DFT results

formula & symmetry & case & method & remark & result \\
\hline
RbScTe2(11-20) & R-3m & 6.4 Å thick film & r2SCAN+D3(BJ)-ATM & - & ionization potential (IP) 4.20 eV \\
AgZnGa & I4mm & - & HSE06 & - & calculated bandgap 0.00 eV \\
WMoVSe6 & Cm & sheet, 1 layer & LDA & - & magnetization M 0.08 Bohr magnetons per atom \\
CoPt2 & I4_1/amd & - & PBEsol+SOC & - & density of states within about 0.4 eV of the Fermi energy 1.180 states/eV per atom; largest local spin magnetic moment μ_spin 1.862 μB; magnitude of the largest atomic orbital magnetic moment 0.076 μB \\
Ca3Mg4(10-10) & P6_3/m & 8.1 Å thick film & TM & doubtful: it includes the strain energy of another functional's geometry & surface energy per unit area 0.74 J m-2 \\
CuIn3(010) & P2_1/m & 3.9 Å thick film & PBEsol & - & work function 4.13 eV \\
K2MgGeS4(100) & C2 & 10.6 Å thick film & HISS+SOC & - & calculated bandgap 4.01 eV \\
LaCo2Pt2Si & Cmmm & - & PBEsol & - & magnetization M 0.28 Bohr magnetons per atom \\